[a mean-field microkinetic model on r²SCAN+rVV10//rev-vdW-DF2 (worse than guessing on published processes)] two-step thermal ALD of TiSi2 on Si/Ti-terminated C54-TiSi2(131) (axes a < b < c) (Ti(N(CH3)2)4 pulse, then SiH3N(CH3)2 pulse), doses: 10 Pa for 2 s then 100 Pa for 10 s, with 5 s purges (remark: this model missed its lab check; the model has no sink for the precursor's carbon, so any that stays limits growth; saturation is unsure, as dense layers rebuild the surface; no growth of TiSi2, with solid SiC favoured; that may be false, as this functional puts deposition too far uphill): net Si atom uptake per ALD cycle at 100 °C = 0.00 atoms/nm², net Ti atom uptake per ALD cycle at 100 °C = 0.00 atoms/nm²
[a mean-field microkinetic model on rev-vdW-DF2 (worse than guessing on published processes)] thermal ALD of ZrSi2 on ZrSi2(021) with Si termination (lattice axes c < a < b), ZrF4 then SiH4, doses: 10 Pa for 2 s then 100 Pa for 10 s, with 5 s purges (remark: this model missed its lab check; some by-products' volatility is assumed; self-limited growth): net Si atom uptake per ALD cycle at 400 °C = 3.4 atoms/nm², net Zr atom uptake per ALD cycle at 400 °C = 1.7 atoms/nm²
[a mean-field microkinetic model on RPBE//rev-vdW-DF2 (worse than guessing on published processes)] thermal ALD of Ti5Si3 on Si/Ti-terminated Ti5Si3(0001) from Ti(N(CH3)2)2Cl2, then SiH3CH3, doses: 10 Pa for 2 s then 100 Pa for 10 s, with 5 s purges (remark: this model missed its lab check; growth from the precursor alone may be false; the model has no sink for the precursor's carbon, so any that stays limits growth; saturation is unsure, as dense layers rebuild the surface; no growth of Ti5Si3; that may be false, as this functional puts deposition too far uphill): net Si atom uptake per ALD cycle at 200 °C = 0.011 atoms/nm², net Ti atom uptake per ALD cycle at 200 °C = 0.017 atoms/nm²